First-principles data

At the r²SCAN level, Li4Y3ThS8 (space group R-3m) shows a plasma frequency ωp of 2.35 eV, a Fermi-surface rms average of vF of 4.38 ×10⁵ m/s, a ρ0λ product of 39.5 ×10⁻¹⁶ Ω m², an ωp,min of 2.18 eV, a maximum plasma frequency of 2.43 eV and a resistivity × MFP along the best axis of 37.8 ×10⁻¹⁶ Ω m².
According to r²SCAN, Ba2Zn3 (space group R-3m) has a plasma frequency ωp of 2.84 eV, a Fermi-surface rms average of vF of 3.46 ×10⁵ m/s, a ρ0λ product of 25.1 ×10⁻¹⁶ Ω m², an ωp,min of 2.55 eV, a maximum plasma frequency of 2.97 eV and a resistivity × MFP along the best axis of 22.5 ×10⁻¹⁶ Ω m².
At the r²SCAN level, Mg2Ni2Sn (space group C2/c) shows a plasma frequency ωp of 4.24 eV, a Fermi-surface rms average of vF of 4.83 ×10⁵ m/s, a ρ0λ product of 14.7 ×10⁻¹⁶ Ω m², an ωp,min of 3.60 eV, a maximum plasma frequency of 5.05 eV and a resistivity × MFP along the best axis of 11.6 ×10⁻¹⁶ Ω m².
At the r²SCAN level, Pt5Sb2 (space group Cmcm) shows a plasma frequency ωp of 3.52 eV, a Fermi-surface rms average of vF of 4.01 ×10⁵ m/s, a ρ0λ product of 17.6 ×10⁻¹⁶ Ω m², an ωp,min of 2.80 eV, a maximum plasma frequency of 4.22 eV and a resistivity × MFP along the best axis of 12.1 ×10⁻¹⁶ Ω m².
According to r²SCAN, HfFe8Al3 (space group P3m1) has a plasma frequency ωp of 1.82 eV, a Fermi-surface rms average of vF of 1.87 ×10⁵ m/s, a ρ0λ product of 30.9 ×10⁻¹⁶ Ω m², an ωp,min of 1.24 eV, a maximum plasma frequency of 2.05 eV and a resistivity × MFP along the best axis of 25.1 ×10⁻¹⁶ Ω m².
At the r²SCAN level, MgIr3B4 (space group Cmcm) shows a plasma frequency ωp of 3.57 eV, a Fermi-surface rms average of vF of 5.58 ×10⁵ m/s, a ρ0λ product of 22.5 ×10⁻¹⁶ Ω m², an ωp,min of 3.07 eV, a maximum plasma frequency of 4.34 eV and a resistivity × MFP along the best axis of 15.4 ×10⁻¹⁶ Ω m².
According to r²SCAN, Pd4Pt3Ga (space group C2/m) has a plasma frequency ωp of 3.88 eV, a Fermi-surface rms average of vF of 2.74 ×10⁵ m/s, a ρ0λ product of 10.6 ×10⁻¹⁶ Ω m², an ωp,min of 3.40 eV, a maximum plasma frequency of 4.13 eV and a resistivity × MFP along the best axis of 9.52 ×10⁻¹⁶ Ω m².
According to r²SCAN, Ba2Au4Ga3Ge (space group P-4m2) has a plasma frequency ωp of 4.08 eV, a Fermi-surface rms average of vF of 5.15 ×10⁵ m/s, a ρ0λ product of 16.9 ×10⁻¹⁶ Ω m², an ωp,min of 2.62 eV, a maximum plasma frequency of 4.65 eV and a resistivity × MFP along the best axis of 12.7 ×10⁻¹⁶ Ω m².
According to r²SCAN, MoCrCo (space group Imma) has a plasma frequency ωp of 3.21 eV, a Fermi-surface rms average of vF of 2.78 ×10⁵ m/s, a ρ0λ product of 14.3 ×10⁻¹⁶ Ω m², an ωp,min of 3.04 eV, a maximum plasma frequency of 3.36 eV and a resistivity × MFP along the best axis of 13.2 ×10⁻¹⁶ Ω m².
At the r²SCAN level, Nb3Rh4In (space group Pmma) shows a plasma frequency ωp of 2.87 eV, a Fermi-surface rms average of vF of 2.70 ×10⁵ m/s, a ρ0λ product of 17.4 ×10⁻¹⁶ Ω m², an ωp,min of 2.52 eV, a maximum plasma frequency of 3.04 eV and a resistivity × MFP along the best axis of 15.3 ×10⁻¹⁶ Ω m².
At the r²SCAN level, Y3Rh8In (space group R3m) shows a plasma frequency ωp of 3.12 eV, a Fermi-surface rms average of vF of 2.75 ×10⁵ m/s, a ρ0λ product of 15.9 ×10⁻¹⁶ Ω m², an ωp,min of 2.79 eV, a maximum plasma frequency of 3.27 eV and a resistivity × MFP along the best axis of 14.6 ×10⁻¹⁶ Ω m².
According to r²SCAN, Rh4Zn5Ge (space group C2/m) has a plasma frequency ωp of 4.69 eV, a Fermi-surface rms average of vF of 6.58 ×10⁵ m/s, a ρ0λ product of 15.6 ×10⁻¹⁶ Ω m², an ωp,min of 3.43 eV, a maximum plasma frequency of 5.68 eV and a resistivity × MFP along the best axis of 10.5 ×10⁻¹⁶ Ω m².